DFT results

Compound	System	Method	Remark	Result
atomic C adsorbed on Ir(111) precovered with 9.7 O per nm²	1.03 nm² cell	RPBE//rev-vdW-DF2	the same calculation in rev-vdW-DF2 missed its lab check on clean surfaces; the layer rearranges into a higher form than its reference, and a lower one may exist; the search may have missed a lower arrangement of the layer	ΔE$_{f}$ [CH$_{4}$(g)/H$_{2}$(g) reference] 3.48 eV; weakening of adsorption relative to the clean surface (positive if weaker) 1.74 eV
atomic C on acac-precovered Mo(110) (2.3 acac/nm²)	1.75 nm² cell, acac: acetylacetonate	rev-vdW-DF2	this method missed its lab check on clean surfaces; the layer has a lower arrangement that the search missed	ΔE$_{f}$ [CH$_{4}$(g)/H$_{2}$(g) reference] 0.72 eV
Al(CH$_{2}$CHCH$_{2}$)(CH$_{3}$) adspecies on the Al termination of Ni$_{2}$Al$_{3}$(10$\bar{1}$1)	-	RPBE//rev-vdW-DF2	the same calculation in rev-vdW-DF2 missed its lab check	formation energy relative to Al(s), CH$_{4}$(g) and H$_{2}$(g) 3.40 eV
near-interface oxygen vacancy in a-La$_{2}$O$_{3}$/a-SiO$_{2}$	a-La$_{2}$O$_{3}$, 1.8 Å from interface 1, 4-La-bonded site, E$_{F}$ at a-La$_{2}$O$_{3}$ VBM, chemical potential from the O$_{2}$ molecule	HSE06	one site in one model; not checked against measurements	E^f (q = 0) 6.39 eV
H* on Si-terminated NbSi$_{2}$(10$\bar{1}$2) with Nb preadsorbed at a coverage of 16.9 nm⁻²	slab cell with a surface area of 1.53 nm²	r²SCAN+rVV10//rev-vdW-DF2	the same calculation in rev-vdW-DF2 missed its lab check on clean surfaces; the surface itself rearranges; the layer rearranges into a lower form than its reference; an adsorbed state may be short-lived; the layer is metastable	formation energy E$_{f}$ with respect to gaseous H$_{2}$ -1.03 eV; weakening of adsorption relative to the clean surface (positive if weaker) -0.48 eV
interstitial H near the Si(001)/HfSiO$_{4}$ interface	0.2 Å into the amorphous HfSiO4 from interface 1, the upper (001) face of Si against HfSiO4, bonded to 1 Si at charge +1, bonded to 1 Si at charge -1, Fermi level at the VBM of Si, against H2 molecules	r²SCAN	one site in one model; its rebonding leaves an atom further out short of a bond; not checked against measurements	E^f (q = 0) 1.00 eV
gallium vacancy near the interface of SiO$_{2}$ with the (1$\bar{1}$00) surface of GaN	1.5 Å into the GaN from interface 2, at a site bonded to 4 N, Fermi level at the VBM of GaN, against α-Ga	HISS	one site in one model; the defect moves or rebonds away from this site; a hybrid's energy for a metal is a doubtful reference; not checked against measurements	E^f (q = +4) 4.92 eV; E^f (q = +3) 4.84 eV; E^f (q = +2) 6.06 eV; E^f (q = +1) 7.12 eV
interstitial C near the interface of SiO2 on 4H-SiC(1-100)	5.1 Å into the amorphous SiO2 from interface 2, bonded to 1 O + 1 Si at charge +2, bonded to 1 O + 2 Si at charge -2, Fermi level at the VBM of 4H-SiC, against graphite	HISS	one site in one model; includes a wider rearrangement of the stack; the defect moves or rebonds away from this site; not converged with the cell's size; not checked against measurements	E^f (q = +2) 1.31 eV
CH$_{3}$CHCHC adsorbed on the Co/Si-terminated CoSi$_{2}$(110) surface	-	r²SCAN+rVV10//rev-vdW-DF2	the same calculation in rev-vdW-DF2 missed its lab check	ΔE$_{f}$ [CH$_{4}$(g)/H$_{2}$(g) reference] 4.10 eV
CH$_{3}$CHC* on Al/Cu-terminated η2-CuAl(001), Miller indices in the b < c < a setting	-	RPBE//rev-vdW-DF2	the same calculation in rev-vdW-DF2 missed its lab check	ΔE$_{f}$ [CH$_{4}$(g)/H$_{2}$(g) reference] 3.89 eV
O_i near the a-Al$_{2}$O$_{3}$/a-InGaZn$_{4}$O$_{7}$ interface	0.7 Å into the amorphous Al2O3 from interface 1, bonded to 1 Al + 3 Zn at charge +1, bonded to 1 Al + 1 Ga + 1 Zn at charge -2, Fermi level at the VBM of amorphous InGaZn4O7, against O2 molecules	HISS	one site in one model; not checked against measurements	E^f (q = -1) 3.25 eV
substitutional Ga on an Hf site near the amorphous HfO$_{2}$/amorphous InGaZnO$_{4}$ interface	5.9 Å into the amorphous HfO2 from interface 2, at a site bonded to 7 O, Fermi level at the VBM of amorphous InGaZnO4, against α-Ga and hcp Hf	r²SCAN	one site in one model; not checked against measurements	E^f (q = +1) 6.37 eV; E^f (q = 0) 7.28 eV; E^f (q = -1) 7.64 eV
amorphous gallium zinc oxide (2:1 Ga:Zn) with one O replaced by F	site: O, original coordination: 2 Ga (1.82, 1.95 Å) + 1 Zn (1.98 Å), Fermi level: CBM, reference states: ½F$_{2}$ and ½O$_{2}$	HSE06 (relaxed in HSE06)	a learned potential made the glass; not checked against measurements; one site in one model; includes a lasting rearrangement of the glass	defect formation energy E^f[X^q] for q = -1 0.14 eV
Ni(cyclo[CCHCHCHCH]) on the Al-terminated NiAl(100) surface	-	rev-vdW-DF2	this method missed its lab check	formation energy relative to Ni(s), CH$_{4}$(g) and H$_{2}$(g) 4.14 eV
single nitrogen vacancy near the interface of fully strained Al$_{0.5}$Ga$_{0.5}$N on (0001)-oriented GaN	6.1 Å into the GaN from interface 2, the N face, (000-1), of GaN against Al0.5Ga0.5N, at a site bonded to 4 Ga, Fermi level at the VBM of GaN, against N2 molecules	r²SCAN	one site in one model; not checked against measurements	E^f (q = +3) 2.00 eV; E^f (q = +2) 1.94 eV; E^f (q = +1) 1.83 eV; E^f (q = 0) 4.26 eV; E^f (q = -1) 6.84 eV
an O vacancy near the interface of amorphous HfO2 on monolayer WSe2	3.2 Å into the amorphous HfO2 from interface 1, at a site bonded to 3 Hf, Fermi level at the VBM of monolayer WSe2, against O2 molecules	r²SCAN+rVV10	one site in one model; the defect moves or rebonds away from this site; not checked against measurements	E^f (q = +1) 4.66 eV; E^f (q = 0) 6.08 eV